First-principles data

Calculations on an In atom (with a share of the trapped electrons; neighbours O at 2.16, 2.18 and 2.32 Å; H at 2.12 Å; nearest metal Zn at 2.63 Å; 1.94 Å from the defect) at an O vacancy holding one H (charge -1; as H on metal; the missing O was bonded to 2 In and 1 Zn; nearest metals In at 1.9 Å, Zn at 2.2 Å, In at 2.2 Å, Ga at 3.3 Å and Ga at 3.6 Å) in amorphous InGaZnO4 with r2SCAN (remark: a learned potential made the glass; it may ionize in a larger cell; metals trap two of the electrons, and in HSE06 such forms are almost never as stable as charge +1; includes a lasting rearrangement of the glass) yield a gain of s electrons in the atom's sphere (relative to the same atom without the defect) of 0.23.